First-principles data

[r2SCAN on HSE06 geometries] diamond cubic Si (Fd-3m), Ag on Si's site next to interstitial H, charge -1, spin 1/2, about Cs symmetry, nucleus: Si with 3 Si at 2.31 to 2.32 Å and 1 Ag at 2.36 Å, 4.08 Å from the atom with the most spin (remark: not fully relaxed): local spin population from Voronoi analysis = 0.007 electrons